Computed values

| crystal | symmetry | system | functional | result | measured |
|---|---|---|---|---|---|
| Cd2 In2 Mg4 Te1 | I4/mmm | wavelength: 800, thickness: 10 | PBE | lowest of the three principal plasma energies 4.75 eV; power reflection coefficient at 800 nm 86 %; −ε_1/ε_2 at 800 nm 1.63; CIE 1976 lightness (L*) 94; a* (CIE 1976 L*a*b*) 0.00; b* 3 | - |
| Ag1 Hf2 Nb4 | I4/mmm | - | r2SCAN | mean atomic volume 19 Å³/atom | - |
| I1 Mo1 Te4 | P-1 | - | rev-vdW-DF2 | calculated energy gap 0.5 eV | - |
| Rh5 Y1 | P6/mmm | - | r2SCAN | highest Γ-point phonon frequency without LO–TO splitting 274 cm⁻¹; min. optical phonon freq. -38 cm⁻¹ | - |
| Ag1 Br1 I1 | P-1 | - | r2SCAN, from the optical spectrum | intraband plasma energy ħω_p 3.30 eV | - |
| YAsPoTe3 | P4mm | - | r2SCAN+D4 | theoretical density 7.02 g/cm³; formation energy ΔE_cp relative to the most competing phases 88 meV per atom; DOS(E_F) 0.24 per eV per atom | - |
| BeP2O6 | C2/m | - | r2SCAN+rVV10 | theoretical density 2.01 g/cm³; formation energy ΔE_cp relative to the most competing phases 39 meV per atom; cohesion energy 5.62 eV atom⁻¹ | - |
| Pb2 Se4 Si1 | P2/c | - | r2SCAN | ΔE_f -0.6 eV atom⁻¹ | - |
| Ba1 Bi4 Te4 | P-3m1 | - | r2SCAN+rVV10 | calculated energy gap 0.0 eV | - |
| MoO₃·H₂O | C2 | - | r2SCAN+D4 | calculated smallest direct gap 2.23 eV | - |
| Tb2Mg3Si3O12 | Iba2 | - | r2SCAN | clamped-ion dielectric permittivity ε(∞) 3.18; min. optical phonon freq. 88 cm⁻¹; frequency of the highest optical mode at the Γ point (LO–TO splitting included) 1021 cm⁻¹; Reststrahlen band width (Re ε < 0) within 770–1250 cm⁻¹ 41 cm⁻¹ | - |
| Bi1 F6 Pb1 Tl1 | P3m1 | - | r2SCAN+rVV10 | magnetic moment per atom 0.0 μ_B/atom | - |
| Ca1 Cd2 Li6 O6 | R-3 | - | r2SCAN | theoretical density 4.38 g/cm³; formation energy ΔE_cp relative to the most competing phases 9 meV per atom; cohesion energy 4.00 eV atom⁻¹ | - |
| CdSiP₂ (cadmium silicon phosphide) | Pmc2₁ | - | r2SCAN, of the electrons alone, at long wavelengths | Δn 0.106; optical index n 3.069 | CdSiP2 (I-42d): refractive index 3.414 (at 632.8 nm, in the basal plane, 300 K); CdSiP2 (chalcopyrite, I-42d): size of the birefringence 0.05 (single crystal, approximate) |
| Cd3 Se5 Sn1 | P1 | - | r2SCAN+rVV10, averaged at 300 K | average hole effective mass 0.61 m0 | - |
| tetragonal SrTiO3 | I4/mcm | - | r2SCAN | magnetic moment per atom 0.0 μ_B/atom | - |